DFT results

GdCu3(OH)6Cl3 [No. 164] by r2SCAN+U -> magnetic moment 0.00 μB per atom
YPu2F8 [No. 12] by r2SCAN+U -> magnetic moment 1.00 μB per atom
CuMn2(AsO4)2 [No. 2] by r2SCAN+U -> magnetic moment 0.00 μB per atom
Sr6NiCu [No. 163] by r²SCAN -> magnetic moment 0.00 μB per atom